According to SevenNet-0 (machine-learned potential), Ta3SbO8F4 (No. 69) (remark: doubtful: the cell and its end members may not have kept one structure) has a TaO2F–SbO2F mixing energy (P42/mmc endmembers as reference) of -25.82 meV per atom.